BeCN₂ [No. 119] was studied in HSE06, where its calculated least direct gap equals 5.52 eV.
Within HSE06, CsScS₂ [No. 194] is found to have a calculated least direct gap of 3.58 eV and a calculated band gap with spin-orbit coupling of 2.65 eV.